Calculated properties

At the r2SCAN+rVV10 level, the reaction Ta-N + HF → Ta-F + H-N of one molecule with one Ta-N bond in Ta3N5 (amorphous) (in the product formed at one 2.11 Å bond chosen for its low-lying saddle point, between the attacked Ta (bonded to 7 N) and the leaving N (bonded to 3 Ta, at 91° and 138° to the bond)) (remark: a learned potential made the glass; other bonds change too; the molecule splits at another bond first; the attacked bond doesn't fully break) shows a Ta–N distance (attacked atom to leaving atom) of 2.25 angstrom, a Ta–F_mol distance at the attacked Ta of 2.21 angstrom, a F(molecule)–H(transferred) distance of 1.83 angstrom and a distance of the transferred hydrogen atom from the leaving nitrogen atom of 1.03 angstrom.